Simulation summary

[G0W0 from r2SCAN] Rb4SnO4 (P212121), start: r²SCAN: smallest direct quasiparticle gap from G0W0 on top of r2SCAN = 4.91 eV, energy difference between the lowest direct and fundamental quasiparticle gaps (G₀W₀, r²SCAN starting point) = 0.09 eV